DFT results

ordered W0.75Mo0.25S1.25Se0.75 (Pm, monoclinic), at p = 4 GPa
functional: DFT-LDA
hole effective mass mh* harmonically averaged over directions: 0.684 m_e

ordered ZnGa0.5Al1.5O4 (Cm, monoclinic)
functional: PBE+D4
remark: doubtful
hole effective mass mh* harmonically averaged over directions: 1.492 m_e